Calculated properties

hcp Co (space group P63/mmc), Mn migration by the vacancy mechanism, path: the lowest for long-range travel, on Co's site, paired with a vacancy of Co by GGA-PBEsol (remark: a rival form or path lies close; a doubtful electronic state; the same calculation in RPBE missed its lab check) → lowest eigenvalue of the saddle-point elastic dipole tensor relative to the orientation-averaged ground state (positive for lattice expansion) -0.1 eV, middle principal value of the elastic dipole difference between the transition state and the orientational average of the ground state, positive for expansion 8.4 eV, largest eigenvalue of ΔP$_{ij}$ = P$_{ij}$(saddle) − ⟨P$_{ij}$(ground state)⟩ averaged over orientations (positive for lattice expansion) 8.6 eV
rutile SnO2 (space group P42/mnm), H migration by the interstitial mechanism, path: the lowest for long-range travel along one line, charge +1 by r²SCAN (remark: not checked against measurements) → lowest eigenvalue of the saddle-point elastic dipole tensor relative to the orientation-averaged ground state (positive for lattice expansion) -4.4 eV, middle principal value of the elastic dipole difference between the transition state and the orientational average of the ground state, positive for expansion -1.1 eV, largest eigenvalue of ΔP$_{ij}$ = P$_{ij}$(saddle) − ⟨P$_{ij}$(ground state)⟩ averaged over orientations (positive for lattice expansion) 2.6 eV